Crystal & Space group & Case & Theory & Remark & Enthalpy of formation [eV atom⁻¹] & experiment \\
\hline
tetragonal MoCu$_{2}$Se$_{4}$ & I$\bar{4}$2m, no. 121 & - & rev-vdW-DF2 & - & -0.31 & - \\
monoclinic ordered SrSi$_{0.25}$Ge$_{0.75}$ & Cm, no. 8 & - & DFT (PBEsol) & - & -0.63 & - \\
Sc3CoGaAl2SnGe & Ima2 & - & DFT (r2SCAN) & - & -0.67 & - \\
cubic VKCs$_{2}$Br$_{6}$ & Fm$\bar{3}$m, no. 225 & spins ferromagnetic & WC & - & -1.56 & - \\
tetragonal PbZn$_{2}$AuBa & I4mm, no. 107 & - & DFT (r2SCAN) & - & -0.45 & - \\
monoclinic W$_{6}$TaHf$_{2}$ & C2/m, no. 12 & - & MS2 & doubtful: it includes the strain energy of another functional's geometry & 0.05 & - \\
rhombohedral TmAgS$_{2}$ & R$\bar{3}$m, no. 166 & - & DFT (PBEsol) & - & -1.19 & - \\
Ru2MoAl7Co & Cm & - & DFT (r2SCAN) & - & -0.45 & - \\
hexagonal GaHgMn$_{4}$C$_{2}$ & P$\bar{6}$m2, no. 187 & spins ferromagnetic & DFT (PBEsol) & - & -0.08 & - \\
orthorhombic GaZnY & Imm2, no. 44 & - & DFT (r2SCAN) & - & -0.65 & - \\
Cu2SnTe3 & Imm2 & - & PET-OMat-S (machine-learned potential) & - & -0.15 & Cu2SnTe3 (phase not stated): formation enthalpy = -118.7 kJ/mol (298 K, EMF) \\
tetragonal PbHgCu$_{2}$S$_{4}$ & I$\bar{4}$2m, no. 121 & - & rSCAN & doubtful: it includes the strain energy of another functional's geometry & -0.30 & - \\
tetragonal Al$_{4}$CuIr$_{3}$ & I4/mmm, no. 139 & I4/mmm order with 50% unlike pairs & WC & doubtful: it includes the strain energy of another functional's geometry & -0.76 & - \\
AlGaPSb & Pm & - & MACE-MPA-0 (machine-learned potential) & - & -0.29 & - \\
NbMoTi4Si2C8 & Pm & - & PET-OMat-S (machine-learned potential) & - & -0.02 & - \\
Ti3Ni2Ga3 & P-62m & - & DFT (r2SCAN) & - & -0.52 & - \\